Simulation summary

interstitial H near the interface of amorphous Al2O3 on β-Ga2O3(-201), 4.0 Å into the β-Ga2O3 from interface 2, bonded to 1 O at charge +1, bonded to 2 Ga at charge -1 by r²SCAN (remark: one site in one model; one charge is only metastable; the same calculation in HSE06 missed its lab check) → ε(+1/-1) above the β-Ga₂O₃ valence band maximum 3.44 eV